Computed values

Compound & Symmetry & Case & Method & Volume per atom [Å^3/atom] \\
\hline
MnDyCsSe₃ & Cmcm, orthorhombic & - & DFT-PBE & 32 \\
Ba₃N & P6₃/mcm, hexagonal & ε_[0001] = +1%, uniaxial & DFT-PBE & 46 \\